DFT results

| compound | symmetry | system | theory | remark | result |
|---|---|---|---|---|---|
| F atom adsorbed on the Al/Co-terminated (110) surface of CoAl | - | - | optB88-vdW//rev-vdW-DF2 | the same calculation in rev-vdW-DF2 missed its lab check on binding energies | harmonic free energy of adsorption at 10 Pa and 200 °C -3.76 eV; harmonic free energy of adsorption at 10 Pa and 300 °C -3.56 eV; harmonic free energy of adsorption at 10 Pa and 400 °C -3.35 eV |
| clean GaP(001)-2×4 with mixed dimers | - | neutral Zn atom on Ga's site, 2.36 nm² cell | r2SCAN+rVV10 | - | average Zn-host bond distance d_avg (surface atomic layer) 2.43 Å; mean length of the Zn atom's bonds to the host (in the second atomic layer (a fourfold site next to one cation)) 2.42 Å; mean length of the Zn atom's bonds to the host (in the second atomic layer (a fourfold site next to two cations)) 2.46 Å; mean length of the Zn atom's bonds to the host (in the second atomic layer (a threefold site next to one cation)) 2.46 Å; mean length of the Zn atom's bonds to the host (in the fourth atomic layer) 2.40 Å; mean Zn-host bond distance (Zn in the 6th atomic layer) 2.35 Å |
| alpha-GeTe | R3m | interstitial Mg, with the pure elements as reservoirs | rev-vdW-DF2 with HSE06 band edges | a lower state may be missing; not checked against measurements | formation energy ΔEf with the Fermi level at the center of the bandgap 0.56 eV; lowest-formation-energy charge state at midgap 2 e |
| gaseous Ti(NH2) | - | name: amidotitanium | PBE0-D3(BJ)//ωB97X-D3(BJ) | the doublet is spin-contaminated, so the true gap may differ much | E_elec(S = 1/2) − E_elec(S = 3/2) 0.41 eV |
| reaction Mo(CO)6* → Mo(CO)5* + CO* on Si-terminated tetragonal MoSi2(112) precovered with 2.4 Cl per nm² | - | 1.65 nm² of surface per periodic cell | rev-vdW-DF2 | this method missed its lab check on clean surfaces' barriers | energy barrier for the surface reaction from the adsorbed initial state 0.66 eV; reverse Ea relative to isolated adsorbed products 1.35 eV; apparent activation energy relative to the gas-phase reactant 0.15 eV |
| grain-boundary O in fcc Al, S11 (113)[1-10] symmetric tilt boundary | - | solute concentration at the boundary of 1 atom/0.93 nm² | r2SCAN | not checked against measurements | interstitial-solute surface segregation energy, bulk Al reference, as-cleaved solute position (negative for favorable segregation) -0.55 eV |
| transition state of the gas-phase ligand exchange Cu(iPr-amd) + Al(CH3)2Cl → CuCl + Al(iPr-amd)(CH3)2 | - | singlet path, step 2 of 2; iPr-amd: N,N'-diisopropylacetamidinate | ωB97X-D3(BJ) | - | Al-N bond distance (bond that forms during the reaction) 1.91 Å; Mayer bond index of the Al-N bond that the reaction creates 0.88 |
| fluorinated monoclinic HfO2(-111), with 18.3 F per nm² | - | top Hf atom (originally bonded to already come out onto the surface, 6.3 Å from its site, and has 6 F) carrying 4 C2H5 (the surface has 4 F fewer), in a rebuilt form of the surface, 1.31 nm² cell | r2SCAN+rVV10 | includes a rearrangement of the surface; the surface has many rebuilt forms, and lower ones may exist; the surface is metastable, as it has a lower form | Bader charge of the Hf atom 2.27 e; sum of the Bader charges of the ligands -2.15 e; outward displacement of the Hf atom 1.00 Å; minimum Hf-surface bond length 2.49 Å; Nb(Hf–surface), remaining 1 |
| beta-Ga₂O₃ | - | As at the Ga position (AsGa), Wyckoff position 4i, 6-fold coordinated by O at 2.00 Å on average, Δμi = 0 for all elements (elemental references) | r2SCAN with HSE06 band edges | not checked against measurements | formation energy ΔEf with the Fermi level at the center of the bandgap 2.29 eV; lowest-formation-energy charge state at midgap 2 e |
| gas-phase reaction AlHBr2 → AlBr2 + H | - | - | r2SCAN+rVV10//PBE0-D3(BJ) | not checked against measurements | reaction enthalpy at 298 K 326.5 kJ/mol |
| alpha-Co | - | Cu–vacancy pair moving on the Co sublattice, path: the lowest for long-range travel | RPBE | - | migration barrier 0.86 eV |
| reaction Rh(acac)(cod)* → Rh(cyclo[CH2CH2CHCHCH2CHCHCH])(acac)* + H* on Rh(111) precovered with 5.1 H per nm² | - | 1.57 nm² cell, acac: acetylacetonate, cod: 1,5-cyclooctadiene | harmonic transition-state theory on r2SCAN+rVV10//rev-vdW-DF2 | the same calculation in rev-vdW-DF2 missed its lab check on clean surfaces' barriers; any barrier to entering the layer is left out; the slab's lower magnetic state isn't used; may be too fast, as any rise to the separated fragments isn't counted | log10 of the probability of reaction per impinging gas molecule at 300 °C, provided the layer does not block it 0.0 |